Calculated properties

crystal & space group & case & functional & remark & result \\
\hline
Ga8TeSe5S2 & #1 & P_S (site 1 of 2), 1 in 4 & r2SCAN+D3(BJ) & doubtful: the moment doesn't fit the electron count, so bands are partly filled on this k-mesh & total spin moment per cell 0.556 Bohr magnetons; maximum local spin moment 0.085 Bohr magnetons \\
PtN2O2 & R-3m & Ag substituting for Pt, 1 in 7 & optB88-vdW & doubtful: the moment doesn't fit the electron count, so bands are partly filled on this k-mesh & total spin moment per cell 2.317 Bohr magnetons; maximum local spin moment 0.511 Bohr magnetons \\
Co4B6O13 & #217 & F_O (4-fold site), 1 in 26 & r2SCAN+rVV10 & not the ground state & total spin moment per cell 23 Bohr magnetons; maximum local spin moment 2.523 Bohr magnetons \\
Tl2Cr2PbO8 & #166 & neutral Cr_Tl, 26-atom cell & r2SCAN+rVV10 & - & total spin moment per cell 5 Bohr magnetons; maximum local spin moment 2.299 Bohr magnetons \\
Sr3Al2Hf3O12 & R3 & neutral Al vacancy (site 2 of 2), 40-atom cell & PBEsol & - & total spin moment per cell 3 Bohr magnetons; maximum local spin moment 0.471 Bohr magnetons \\
BiRhF6 & #148 & Ru_Rh, 1 in 4 & r²SCAN & - & total spin moment per cell 1 Bohr magnetons; maximum local spin moment 0.732 Bohr magnetons \\
La2FePdO6 & #148 & neutral V_La, 30-atom cell & HSE12s & not the ground state & total spin moment per cell 15 Bohr magnetons; maximum local spin moment 4.212 Bohr magnetons \\
Ga7AlP4As4 & #160 & neutral V_As (site 1 of 4), 48-atom cell & r2SCAN+D3(BJ) & doubtful & total spin moment per cell 1 Bohr magnetons; maximum local spin moment 0.104 Bohr magnetons \\
ZnAl2O4 spinel & Fd-3m & Pd substituting for Al, 1 in 8 & MGGAC & - & total spin moment per cell 0.997 Bohr magnetons; maximum local spin moment 0.672 Bohr magnetons \\
K4ZnSb2 & R-3m & Ga substituting for Zn, 1 in 4 & HSE06 & - & total spin moment per cell 1 Bohr magnetons; maximum local spin moment 0.034 Bohr magnetons \\
copper(I) dicyanamide & #63 & As_Cu, 1 in 6 & DD-RSH-CAM & - & total spin moment per cell 2 Bohr magnetons; maximum local spin moment 0.758 Bohr magnetons \\
Ba2Cu2SSe2 & #12 & Pb_Cu, 1 in 8 & LDA & doubtful & total spin moment per cell 0.320 Bohr magnetons; maximum local spin moment 0.084 Bohr magnetons \\
CdZn7S7Se & #156 & Br_Se, 1 in 4 & SOGGA & doubtful: the moment doesn't fit the electron count, so bands are partly filled on this k-mesh & total spin moment per cell 0.557 Bohr magnetons; maximum local spin moment 0.044 Bohr magnetons \\
SrCaCr2O8 & I-4m2 & neutral O vacancy (site 2 of 2), 36-atom cell & vdW-DF-cx & - & total spin moment per cell 2 Bohr magnetons; maximum local spin moment 1.792 Bohr magnetons \\
MgCd2SSe2 & #44 & Bi_Se, 1 in 10 & MS-PBEl & - & total spin moment per cell 0.998 Bohr magnetons; maximum local spin moment 0.267 Bohr magnetons \\
MgSc2SnO6 & R3 & Ag substituting for Mg, 1 in 4 & LDA & - & total spin moment per cell 0.999 Bohr magnetons; maximum local spin moment 0.409 Bohr magnetons \\
HP2-silicon disulfide & - & Bi_Si (site 1 of 3), 1 in 12 & optB88-vdW & doubtful & total spin moment per cell 0.334 Bohr magnetons; maximum local spin moment 0.072 Bohr magnetons \\
silver indium telluride & #33 & Pb_In, 1 in 8 & r²SCAN & - & total spin moment per cell 0.965 Bohr magnetons; maximum local spin moment 0.134 Bohr magnetons \\
chalcopyrite zinc tin arsenide & - & Te_Zn, 1 in 8 & r²SCAN & doubtful & total spin moment per cell 0.370 Bohr magnetons; maximum local spin moment 0.119 Bohr magnetons \\
double perovskite Sr2GdRuO6 & - & neutral Sr_Gd, 40-atom cell & PBEsol & not the ground state & total spin moment per cell 32 Bohr magnetons; maximum local spin moment 6.836 Bohr magnetons \\
SnPtO4 & #10 & neutral V_Sn, 24-atom cell & HSE06 & doubtful & total spin moment per cell 4 Bohr magnetons \\
Pd2GeO6 & - & F_O (next to 2 Ge and 1 Pd) in a sheet, 1 in 30 & PBEsol & - & total spin moment per cell 1 Bohr magnetons; maximum local spin moment 0.473 Bohr magnetons \\
Rb2SnSb2 & #15 & S_Sb, 1 in 12 & PBEsol & - & total spin moment per cell 0.986 Bohr magnetons; maximum local spin moment 0.100 Bohr magnetons \\
Ba2Sc2O5 & #15 & N_O (site 2 of 4), 1 in 20 & PBEsol & - & total spin moment per cell 1 Bohr magnetons; maximum local spin moment 0.638 Bohr magnetons \\